Simulation summary

## orthorhombic MnFe<sub>2</sub>Pt<sub>2</sub>Ni<sub>7</sub> intermetallic [No. 47]
PET-OMat-S (machine-learned potential) results
mean atomic volume: 12 A^3/atom

## monoclinic tin germanide Sn<sub>5</sub>Ge<sub>7</sub> [No. 8]
MACE-MPA-0 (machine-learned potential) results
mean atomic volume: 28 A^3/atom

## trigonal hafnium titanium molybdenum nitride HfTi<sub>2</sub>MoN<sub>4</sub> [No. 156], at a pressure of 1.5 GPa
GGA-PBEsol results
mean atomic volume: 10 A^3/atom

## cubic lead germanide PbGe [No. 216]
PET-OMAD-S (machine-learned potential) results
mean atomic volume: 32 A^3/atom